When a bilayer of ZrSSe (Se-Zr-S from the bottom) on ZrSSe (S-Zr-Se from the bottom) in AbC AcB stacking (sites labeled bottom to top, uppercase for anions and lowercase for cations) is calculated with rev-vdW-DF2 with spin-orbit coupling (remark: not checked against measurements), the Γ-point valence band edge referenced to the upper vacuum level is -5.777 eV, the layer 1 contribution to the VBM (layers counted from the bottom) is 77 %, the layer 2 contribution to the VBM (layers counted from the bottom) is 23 %, the conduction band edge at M with respect to the vacuum level above the slab is -5.337 eV, the layer-projected weight of the conduction band minimum (CBM) on layer 1 from the bottom is 1 % and the layer-projected weight of the conduction band minimum (CBM) on layer 2 from the bottom is 99 %. When manganese substituting for gallium complexed with an interstitial fluorine atom (Mn_Ga–F_i) in wurtzite gallium nitride (P63mc) (charge +1, spin 1, about Cs symmetry, nucleus: Ga with 4 N at 1.92 to 1.97 Å, 3.22 Å from the atom with the most spin, mean of 2 alike) is calculated with HSE06 hybrid DFT (remark: may be spin-contaminated), the nuclear quadrupole coupling constant (NQCC) of gallium-69 is 16.6 MHz, the quadrupole asymmetry parameter is 0.38, the net unpaired spin inside the atomic Voronoi polyhedron is 0.005 electrons, the l = 0 projected spin population in the atom's PAW sphere is 0.004 electrons, the net p-electron spin within the atom's projector augmented-wave sphere is 0.004 electrons and the integrated d spin density inside the atomic PAW sphere is -0.003 electrons. When the band of the Si-O stretch of OH bonded to Si (mixed with the bend of OH bonded to Si; motion of the slab's own bonds; 5 modes per cell) at the reacting site before the step O-H* + HfCp(NMe2)3 → O-Hf(NMe2)3* + CpH on α-cristobalite SiO2(101) slab bearing 4.9 single silanols (≡Si-OH) per square nanometer of surface (1.6 nm² surface cell) is calculated with r2SCAN+rVV10, the d_avg of the bonds involved in the stretching mode is 1.630 Å, the Cartesian harmonic force constant k coupling the two atoms along their bond is 26.4 eV/Å² and the weight of the assigned motion in the band is 51 %. When the reaction Rh(EtCp)(cod)* → Rh(cyclo[CCH2CH2CHCHCH2CH2CH])(EtCp)* + H* on Rh(211) precovered with 7.9 NH per nm² (1.78 nm² cell, cod: 1,5-cyclooctadiene) is calculated with r2SCAN+rVV10//rev-vdW-DF2 (remark: the same calculation in rev-vdW-DF2 missed its lab check on clean surfaces' barriers; the slab's lower magnetic state isn't used), the activation energy from the adsorbed reactant is 0.59 eV. We ran HSE06 hybrid DFT on scandium substituting for aluminum complexed with the nitrogen self-interstitial (Sc_Al–N_i) in wurtzite aluminum nitride (P63mc) (charge +2, spin 1/2, about Cs symmetry, nucleus: Al with 4 N at 1.85 to 1.95 Å, 4.49 Å from the atom with the most spin, mean of 2 alike) and found that its ²⁷Al quadrupolar coupling constant is -6.91 MHz, its quadrupole asymmetry parameter is 0.85, its net unpaired spin inside the atomic Voronoi polyhedron is 0.002 electrons, its net p-electron spin within the atom's projector augmented-wave sphere is 0.001 electrons and its integrated d spin density inside the atomic PAW sphere is 0.001 electrons. When tungsten substituting for gallium (W_Ga) in IGZO (P2/m) (Ga and Zn ordered in rows, charge +1, spin 1, about Cs symmetry, nucleus: W with 5 O at 1.88 to 2.14 Å, part of the defect and with the most spin) is calculated with PBEsol on HSE06 geometries (remark: transition-metal guests' couplings missed their lab check; much of the isotropic part may be the PAW potential's error; the PAW potential made test molecules' isotropic parts too large; the orbital term is left out, and may be large; the isotropic part lacks core polarization), the ¹⁸³W Fermi contact coupling a_iso is -60.8 MHz. We ran r2SCAN+rVV10 on a C atom (in C2H5S; bonded to 3 H and C) of reacted EtSH (split into C2H5S (on Zn) and H (on O)) on bare wurtzite ZnO(10-10) (coverage 0.75 per nm²) (remark: other products may be lower) and found that its smallest bond length d(C–H) is 1.09 Å, its d_max(C–H) is 1.10 Å, its r(C-C) is 1.52 Å and its height relative to the topmost heavy atom of the surface before adsorption is 2.4 Å. When SiH3N(CH3)2 adsorbed on Co/Si-terminated CoSi(100) precovered with 3.2 Me-amd per nm² (1.56 nm² cell, Me-amd: N,N'-dimethylacetamidinate) is calculated with optB88-vdW//rev-vdW-DF2 (remark: the same calculation in rev-vdW-DF2 missed its lab check on clean surfaces; it may split as it lands; the layer has a lower arrangement that the search missed), the adsorption energy (negative values indicate binding) is -0.52 eV. We ran ωB97M-V//ωB97X-D3(BJ) on the reactant complex of the gas-phase oxidative addition Rh(MeCp) + CH3OH → RhH(CH3O)(MeCp) (triplet) (remark: not checked against measurements) and found that its H(298 K) − ΣH(free reactants, 298 K) is -62.2 kJ mol⁻¹. When the reaction PH3(g) → PH2* + H* (dissociative adsorption; PH2 goes to the In atom and H to the As atom) at two bonded surface atoms (bare In and bare As) on clean (110) face of InAs (1.57 nm² supercell) is calculated with r2SCAN+rVV10 (remark: this method missed its lab check on barriers), the activation energy with respect to the adsorbed reactant is 1.38 eV, the transition-state energy relative to the separated reactants is 0.68 eV and the reverse activation energy is 1.15 eV. We ran r2SCAN meta-GGA on a Ga dangling bond (backed by three N) near the interface of SiO2 on the polar faces of GaN (0.7 Å into the GaN from interface 1, the Ga face, (0001), of GaN against SiO2, total charge 0, reaction: Ga• + HCl → Ga-Cl + H) (remark: one path at one site in one model; the released atom ends up bonded, not free; an end point may not be fully relaxed; the path dips below its start; not checked against measurements) and found that its ΔE = E_final − E_initial is 0.51 eV. We ran HSE06 hybrid DFT on fluorine substituting for oxygen complexed with magnesium substituting for aluminum (F_O–Mg_Al) in α-aluminum oxide (R-3c) (charge -1, spin 1/2, about C1 symmetry, nucleus: O with 4 Al at 1.85 to 2.02 Å, 2.02 Å from the atom with the most spin) (remark: this charge is never the stable one) and found that its smallest-magnitude principal value of the ¹⁷O hyperfine tensor is -84.1 MHz, its principal component of A(¹⁷O) with the second-largest magnitude is -84.3 MHz, its ¹⁷O A-tensor eigenvalue of largest magnitude is -101 MHz and its core-polarization contribution to the ¹⁷O isotropic hyperfine coupling constant is 2.64 MHz. When the aqueous cleavage of the Si-O bond of Si(CH3)2-O in the ring Si(CH3)2O(SiH2O) (a cluster model of a low-k organosilicate) by acid hydrolysis with H3O⁺ (associative pathway, 3 additional explicit waters, etchant concentration 1 mol/L) is calculated with PBE0-D3(BJ)/SMD//B3LYP-D4 (remark: this method missed its lab check; the change with temperature is unreliable; probably too high, as the hydronium must stay beside the bond), the log₁₀(k_TST/s⁻¹) per bond (80 °C, [etchant] = 1 M) is 4.1 and the log₁₀(k_TST/s⁻¹) per bond (160 °C, [etchant] = 1 M) is 4.1. When phosphorus substituting for aluminum (P_Al) in gallium aluminum antimonide (GaAlSb2) (P-4m2) (ordered structure, atoms exchanged with the bulk elements) is calculated with rev-vdW-DF2 with HSE06 band edges (remark: not checked against measurements), the formation energy with the Fermi level at midgap is 1.91 eV and the most stable charge state with the Fermi level at midgap is 1 e. We ran r2SCAN with semicore states on a Ga atom (bonded to 4 O at 1.81 to 1.91 Å) in amorphous phase of In-Ga-Zn-O with 3:2:1 cation stoichiometry (pristine structure from quench run 8) (remark: such values missed their lab check; a learned potential made the glass) and found that its quadrupole interaction constant C_Q of the ⁷¹Ga nucleus is 23.5 MHz. We ran rev-vdW-DF2 on the Ni(CH2CHCH) adsorbate on a Ni/Si-terminated NiSi(010) slab (bulk axes b < a < c) and found that its closest Ni(ads)–Si(surf) contact is 2.20 Å, its d_min(Ni_ads-Ni_surf) is 2.40 Å, its closest C(ads)–Si(surf) contact is 1.88 Å, its longest Ni–C bond in the adsorbed species is 2.34 Å, its length of the C–H bond in the adsorbed state is 1.10 Å and its longest carbon-carbon bond length in the adsorbate is 1.50 Å. When an extra Co atom in amorphous SiOₓ with x = 1.5 (charge state 0, averaged over cells) is calculated with r2SCAN meta-GGA (remark: not checked against measurements; the glass is a bond-switching model), the activation barrier for moving 10 Å from the ground-state site is 1.77 eV. When Si migration by the vacancy mechanism in MoC (P-6m2) (on Mo's site, paired with a vacancy of Mo) is calculated with r2SCAN meta-GGA (remark: this method missed its lab check), the activation energy of diffusion at a fixed vacancy concentration is 1.90 eV. We ran r2SCAN ΔSCF on r2SCAN+rVV10 geometries on a Cl atom (bonded to Hf, and to 3 Co of the surface; one of 2 alike) of intact adsorbed HfCp2Cl2 on clean Co(0001) surface (1.19 nm⁻² coverage) (remark: not checked against measurements) and found that its core-level Cl 2p3/2 binding-energy shift (relative to Cl bonded to Hf in gaseous HfCp2Cl2, after adding the adsorbate-free surface's work function) is 0.29 eV, its initial-state part of the Cl 2p3/2 shift (relative to Cl bonded to Hf in gaseous HfCp2Cl2, after adding the adsorbate-free surface's work function) is 2.90 eV and its final-state (screening) part of the Cl 2p3/2 shift (relative to Cl bonded to Hf in gaseous HfCp2Cl2, after adding the adsorbate-free surface's work function) is -2.61 eV. We ran r2SCAN meta-GGA on the (10-11) surface of MoSi2 (P6222) (C40 structure, 17.0 Å slab, relaxed in the 1×1 cell, a cut that shares one atomic plane's atoms between the two sides, with Si outermost on both sides, for the Mo atom 1.61 Å below the outermost atom) (remark: r2SCAN probably overstates the clean faces' magnetism; treated as a metal, though r2SCAN gives it a small gap) and found that its outward relaxation relative to the bulk-terminated position is -0.02 Å, its in-plane displacement from the bulk position is 0.07 Å, its q_Bader is 0.23 e and its shortest molybdenum-silicon distance is 2.517 Å. When interstitial Ni in rutile MgF2 (P42/mnm) is calculated with r2SCAN meta-GGA (remark: a lower state may be missing), the local magnetic moment on the Ni atom in charge state +1, within its PAW sphere is 0.95 Bohr magnetons and the local magnetic moment on the Ni atom in charge state -1, within its PAW sphere is 0.80 Bohr magnetons. We ran DFT-LDA on cation-codoped polar orthorhombic HfO2 containing Mg (3.12% of cation sites) and W (3.12% of cation sites) (stress-free, single Hf30MgWO64 special quasirandom structure, collective polarization reversal through the Pbcm intermediate with oxygen crossing the cation planes) (remark: not checked against measurements) and found that its ΔE_sw (switching barrier) is 159.8 meV per formula unit, its energy of the switched state referenced to the as-built state, dopants staying on the same sites is -0.6 meV per formula unit and its spontaneous polarization P_s (half the switched charge along c) is 68.2 μC/cm2. When an α-In2Se3-type monolayer of AlInS3 (S-Al-S-In-S from the bottom) (polar structure (tetrahedral metal below), homogeneous polarization reversal with the lattice held fixed) is calculated with HSE06 on r2SCAN+rVV10 geometries (remark: not checked against measurements; not at this method's own saddle), the polarisation switching barrier measured from the polar form is 277.71 meV per 5-atom cell. We ran HSE06 band edges on the r2SCAN+rVV10 line-up on an MFM capacitor at V = 0 (film: Pca21 ZrO2 (001), both electrodes: TiN (111) with Ti termination) (8 cation planes thick, rock-salt TiN strained to fit the film, abrupt single-domain model, polarization counted from cubic fluorite, with 1/2 O added for each outermost cation at its top interface, polarized away from the top interface) (remark: this method missed its lab check; a band edge is near the Fermi level in r2SCAN+rVV10, so carriers may spill into the film; electrons in the film probably pin an interface's barrier) and found that its n-type Schottky barrier with polarisation pointing away from the interface is 0.97 eV, its φ_Bn at the interface where P points from the film into the electrode is 0.65 eV, its hole barrier Φ_h at the interface with negative bound polarization charge is 4.59 eV and its hole Schottky barrier height with polarization pointing toward the interface is 4.91 eV.